First-principles data

WS2, struck W lattice atom, 2H, PKA with 6 S neighbours, 150 atoms, T = 0 K, r2SCAN+rVV10 lattice, direction [-1 0.5 0.5 0.29], 24° from the closest bond vector, passing 1.0 Å from the S atom 2.2 Å ahead, one run with E_PKA = 20.6 eV by r2SCAN molecular dynamics → number of surviving S vacancies 0.00, number of surviving W vacancies 1, number of displaced atoms remaining (interstitial, off-site or antisite) 1, number of same-species replacements 0.00, distance between the initial and final positions of the primary knock-on atom (PKA) 3.0 Å